DFT results

HfSn2S4Se2 (space group C2/m), sheet, 1 layer
functional: BEEF-vdW
ionization energy: 6.35 eV

Bi3Sb3Se4S2Te3 (space group P1)
functional: r²SCAN+D3(BJ)
hole mass (harmonic mean over directions): 0.466 m_e
energy of mixing from Bi6Se4S2Te3 and Sb6Se4S2Te3 in the P-1 structure: -2.399 meV/atom

MgBeSe2 (space group Cm)
functional: PBEsol0
computed widest gap near the Fermi level: 4.291 eV
computed gap between filled and empty levels: 4.291 eV

Cs2IBr3F2 (space group I4mm)
functional: HSE06
density: 3.824 g/cm³
mean distance to the nearest neighbour: 2.514 Å
lattice constant a: 6.153 Å
lattice constant c: 15.38 Å
mean distance from I to its 2 nearest neighbours: 2.417 Å
mean distance from Br to its 2 nearest neighbours: 2.581 Å

MnSr2O3Cl(100) surface (space group P4/nmm), 3.9 Å film
functional: HSE06
remark: doubtful: the result may have an error that comes from the set-up or the analysis
largest spin moment on one atom: 3.370 μB

ScPt2In (space group P4/mmm), (110) surface, 7.3 Å film
functional: LDA
density of states within about 0.2 eV of the Fermi level: 0.355 states/eV per atom

In4CuPd5 (space group P4/mmm)
functional: PBEsol
lowest optical phonon at the zone centre (negative if imaginary): 47.88 cm⁻¹

Mn2BaPAs (space group I4mm)
functional: optB88-vdW
net moment: 0.60 μB/atom

Nb4SbSe8 (space group F-43m)
functional: PBEsol
energy of formation: -0.71 eV/atom

YAsS(010) surface (space group Pnma), 7.5 Å film
functional: LDA
electron affinity: 4.59 eV

SrZnIn2Sn (space group I4mm), (100) surface, 7.1 Å film
functional: HSE12s
remark: doubtful: it includes the strain energy of another functional's geometry
surface energy: 0.54 J/m2

VHfS4 (space group P-3m1), indium incorporated on the vanadium sublattice, 1 in 6
functional: r²SCAN+D3(BJ)
substitution energy: 1.73 eV

Ni3Mn(100) surface (space group I4/mmm), 7.0 Å film
functional: HSE06
density of states within about 0.2 eV of the Fermi level: 0.230 states/eV per atom
spin polarisation near the Fermi level: -12.66 %
largest spin moment on one atom: 4.191 μB

Ga4P2SbAs (space group Pm)
functional: r2SCAN
volume: 22.8 Å³/atom

Ga2MnMg6(10-10) surface (space group P-62m), 6.9 Å film
functional: vdW-DF-cx
remark: not the ground state
density of states within about 0.2 eV of the Fermi level: 0.714 states/eV per atom
spin polarisation near the Fermi level: -37.47 %
largest spin moment on one atom: 3.579 μB

Nb3LiO8 (space group P1), neutral oxygen vacancy (site 4 of 8), 36-atom cell, from the pure elements
functional: r²SCAN+D3(BJ)
remark: doubtful: it includes the strain energy of another functional's geometry
defect formation energy: 5.39 eV

Au3Sb2(11-20) surface (space group R-3m), 5.9 Å film
functional: vdW-DF3-opt1
work function: 4.68 eV

NbHfCN (space group P3m1), neutral carbon vacancy (next to 6 Nb), 32-atom cell, from the pure elements
functional: r2SCAN
defect formation energy: 1.13 eV

Co2BaN2 (space group I4/mcm)
functional: optB86b-vdW
density of states within about 0.4 eV of the Fermi level: 0.296 states/eV per atom

CsCl-type UAs(110) surface, 7.3 Å film
functional: HSEsol
remark: doubtful: it includes the strain energy of another functional's geometry
surface energy: 1.00 J/m2

In2Pd(111) surface (space group Fm-3m), 18.3 Å film
functional: r2SCAN
remark: doubtful
density of states within about 0.2 eV of the Fermi level: 0.396 states/eV per atom

IrLi6KO6 (space group R-3m), neutral oxygen vacancy, 28-atom cell, from the pure elements
functional: TPSS
remark: doubtful: it includes the strain energy of another functional's geometry
defect formation energy: 3.99 eV

GeBi4Te7 (space group P-3m1), yttrium incorporated on the bismuth sublattice (site 2 of 2), 1 in 16
functional: HSE06
remark: doubtful: it includes the strain energy of another functional's geometry
substitution energy: -3.50 eV

Pd6La2B (space group R-3m), aluminum incorporated on the boron sublattice, 1 in 4
functional: r²SCAN+D3(BJ)
substitution energy: -1.12 eV